Simulation summary

Crystal & Space group & Functional & Result \\
\hline
Ba$_{2}$Mg$_{2}$Zn$_{3}$ & C2/m, no. 12 & r²SCAN & bandwidth of hyperbolic dispersion 0.00 eV; average imaginary part of the interband relative permittivity (800–2500 nm) 47 \\
K$_{2}$CaAs$_{2}$O$_{7}$ & P2$_{1}$/c, no. 14 & r²SCAN & E$_{f}$ -2.07 eV/atom \\
BaRhInGe & P4/nmm & r²SCAN & bandwidth of hyperbolic dispersion 0.27 eV; average imaginary part of the interband relative permittivity (800–2500 nm) 26 \\
PbCuScSe$_{2}$S & Cmcm, no. 63 & r2SCAN shifted to the HSE06 gap + SOC & refractive index for 589 nm light polarised parallel to the a-axis 4.13; real part of the refractive index for E ∥ b at 589 nm 4.02; c-axis refractive index at 589 nm 4.18 \\
KBaGaF6 & P312 & HSE & computed direct gap E$_{g}$^dir 8.17 eV; computed energy gap including spin-orbit interaction 8.17 eV \\
ordered TiNBr$_{0.5}$Cl$_{0.5}$ & Pmm2, no. 25 & HSE & computed energy gap 1.60 eV \\
CsAt$_{2}$F & P4/mmm, no. 123 & HSE & computed direct gap E$_{g}$^dir 1.67 eV; computed energy gap including spin-orbit interaction 0.99 eV; computed direct band gap with SOC 0.99 eV \\
La5Se6 & C2/m & r2SCAN+rVV10 & bulk modulus K 58 GPa \\
Ta3NbFe2 & P4/mmm & r2SCAN + SOC & orbital moment μ$_{L}$ of Fe for spins parallel to the c axis 0.058 μB; iron orbital moment m$_{orb}$ for S ∥ a 0.055 μB \\
PtAg$_{4}$Au & C2/m, no. 12 & r²SCAN & total DOS at the Fermi energy calculated with SOC 0.27 per eV per atom \\
Sr$_{4}$Zr$_{4}$O$_{11}$ & Pm, no. 6 & HSE & computed direct gap E$_{g}$^dir 0.83 eV; computed energy gap including spin-orbit interaction 0.73 eV; computed direct band gap with SOC 0.83 eV \\
Ag$_{2}$PbBiF$_{8}$ & P$\bar{1}$, no. 2 & r²SCAN & volume 15.4 Å³/atom \\
Ti2NiAl & I4/mmm & r²SCAN & largest sphere-integrated spin magnetisation 0.66 μB; avg. spin splitting (VBM − 1 eV to VBM) 0.070 eV; splitting between spin-up and spin-down bands averaged over the bottom 1 eV of empty states 0.12 eV; min E(other magnetic orders) − min E(altermagnetic orders) 2.5 meV per magnetic atom \\
CaCo(AsO$_{4}$)(OH) & P2$_{1}$2$_{1}$2$_{1}$, no. 19 & r2SCAN+U & bulk modulus K 99 GPa \\
ScRh2Si3 & I4/mmm & r²SCAN & volume 15.9 Å³/atom \\
Mg2Au4Al3 & Cmce & r²SCAN & average Bader charge of Mg 1.62 e; average Bader charge of Au -2.15 e; average Bader charge of Al 1.79 e \\
Ti$_{3}$Ga$_{5}$ & Cmcm, no. 63 & r²SCAN & unscreened Drude plasma energy 2.79 eV; minimum unscreened plasma energy over polarizations 2.70 eV; ħω of the lowest plasmon 15.66 eV; percentage of solar radiation absorbed by an opaque slab 46 %; T$_{lum}$ (film thickness 10 nm) 25 %; bandwidth of hyperbolic dispersion 0.00 eV \\
Zn$_{4}$P$_{6}$N$_{12}$Se & I$\bar{4}$3m, no. 217 & r²SCAN & bulk-to-shear modulus ratio 1.93; longitudinal wave speed c$_{L}$ 8.22 km s⁻¹; v$_{t}$ 4.55 km s⁻¹; mean sound speed 5.07 km s⁻¹; Debye temperature (Θ$_{D}$) 658 K; glass limit of κ$_{lat}$ 1.8 W/(m K) \\
PdPt$_{7}$Ge$_{2}$Bi$_{2}$ & I4/mmm, no. 139 & r²SCAN & total DOS at the Fermi energy calculated with SOC 0.55 per eV per atom \\
La$_{3}$Pd$_{2}$Si$_{2}$N$_{3}$ & I4/mmm, no. 139 & r²SCAN & 5d-projected electron count per La site in the occupied bands 1.6; occupied La 5d band centre relative to E$_{F}$ -2.83 eV; 4f-projected electron count per La site in the occupied bands 0.2; occupied La 4f band centre relative to E$_{F}$ -2.42 eV; 4d-projected electron count per Pd site in the occupied bands 9.2; occupied Pd 4d band centre relative to E$_{F}$ -4.26 eV \\
MgGa & P4/mmm & r²SCAN & zz component of the Mg electric-field-gradient tensor in its principal axis system 0.08 ×10²¹ V/m²; Mg quadrupolar asymmetry parameter η$_{Q}$ 0.00; Mg quadrupolar coupling constant C$_{Q}$ (absolute value) 0.363 MHz; highest pure quadrupole resonance frequency of magnesium 0.109 MHz; zz component of the Ga electric-field-gradient tensor in its principal axis system -3.38 ×10²¹ V/m²; Ga quadrupolar asymmetry parameter η$_{Q}$ 0.00 \\
Fr2AgGaCl6 & Fm-3m & r2SCAN+rVV10 & volume 27.0 Å³/atom \\
Sc$_{4}$NiIr$_{2}$Zn & R$\bar{3}$m, no. 166 & r²SCAN & wavelength of the reflectance dip 450 nm; R at the reflectance dip 32 % \\
CeHg4Pb & P6/mmm & r²SCAN & magnetic moment on the cerium atom 1.09 μB \\